Task: estimate the r2SCAN meta-GGA result for a Zn atom (bonded to 3 O; to 4 O without the defect; 2.64 Å from the defect) at interstitial H (charge -1; as a hydroxyl; nearest metals Zn at 2.6 Å, In at 2.7 Å, Ga at 2.7 Å, Zn at 2.8 Å and Ga at 2.9 Å) in a-InGaZnO₄ at a low density of 4.75 g/cm³ (remark: not checked against measurements; a learned potential made the glass; metals trap two of the electrons, and in HSE06 such forms are almost never as stable as charge +1; includes a lasting rearrangement of the glass; without the cell's charged background, about 0.2 eV higher per unit of positive charge; with the core hole its sign may differ).
Answer: ΔEB(Zn 1s, initial state) with respect to the pristine-film Zn average 0.67 eV and initial-state chemical shift of the Zn 1s XPS binding energy from the same atom's defect-free value 0.25 eV

Q: What does HSE06 ΔSCF give for a Ga atom (bonded to 3 O at 1.80 to 1.83 Å and 1 N at 1.98 Å; 1.2 Å into the amorphous SiO2 from the interface at the N face (000-1) of GaN) in a stack of SiO₂ on the polar planes of GaN (remark: atoms' shifts narrowly missed their lab check; one small model of the interface; includes this model's interface dipole)?
A: The ΔEB(Ga 2p) referenced to the average line position inside the GaN is 0.21 eV.